wurtzite gallium nitride, (Mg_Ga–V_N) defect complex, charge +1, spin 1/2, about Cs symmetry, nucleus: Ga with 4 N at 1.93 to 2.00 Å, 5.29 Å from the atom with the most spin, mean of 2 alike
functional: r²SCAN on HSE06 geometries
remark: this charge is never the stable one; rough, as it's sensitive to the k-mesh; the isotropic part lacks core polarization; in a test radical the isotropic part was over 25% off the all-electron value
Fermi contact term for ⁶⁹Ga: 18.9 MHz
b(⁶⁹Ga) (axial hf term, A∥ = a + 2b): 1.74 MHz